Simulation summary

| compound | symmetry | functional | crystal density [g/cm³] | energy relative to the most stable decomposition products [meV per atom] | E_coh [eV/atom] |
|---|---|---|---|---|---|
| HgMoSe2 | P-6m2 | r²SCAN+rVV10 | 8.41 | 21 | 3.58 |